First-principles data

At the r2SCAN+rVV10 level, a neutral vacancy on the selenium sublattice in Bi8 K2 Se13 (C2/m) shows a change in net magnetic moment per vacancy of 0.00 μB.

At the DFT (r2SCAN) level, TiMn6Al5 (Immm) shows a mean E_vac for a set of vacancies of 0.92 eV.

At the DFT (r2SCAN) level, LiPdCu (P4mm) shows a total magnetic moment per atom of 0.00 μ_B/atom.

According to DFT (r2SCAN), the (01-11) surface of Ce2O2Se (P-3m1) has an E_surf of 0.59 J/m2.

At the r2SCAN+rVV10 level, S3 Sb4 (R-3m) shows a D_calc of 5.24 g/cm3, a ΔE vs. competing phases of 76 meV/atom, an E_coh of 3.07 eV per atom and an electronic density of states at the Fermi level N(EF) of 0.03 per eV per atom.

According to DFT (r2SCAN), Mo4 Ta3 Ti2 (I4/mmm) has an incompressibility of 195 GPa.

According to DFT (r2SCAN), Fe13 Ni3(010) surface (Amm2) has an E_surf of 2.47 J/m2.

At the HSE06, as a correction to r2SCAN+rVV10 level, Ga1 In7 Sb8(110) surface (F-43m) shows a HSE06-calculated ionization energy (IE) of 4.79 eV and an electron affinity χ of the lowest-energy surface calculated with HSE06 of 4.32 eV.

At the DFT (r2SCAN) level, the (103) surface of CaAl2Si2 (I4/mmm) shows an E_surf of 0.57 J/m2.

At the a hydrogen-like model (on r2SCAN+rVV10's band mass) level, a bromine-for-tellurium substitution in NiAs-type magnesium telluride (P63/mmc) (remark: a hydrogen-like estimate) shows a donor ionization energy ΔED from the conduction band edge of 0.01 eV and a deepest defect energy level (above the VBM or below the CBM, whichever is closer) of 0.01 eV.

At the DFT (r2SCAN) level, Ba2 Ge7 Pd12(0001) surface (P-6) shows an E_surf of 1.02 J/m2.

According to DFT (r2SCAN), the (02-21) surface of Ca2RhZn3 (R-3m) has a WF of 3.04 eV.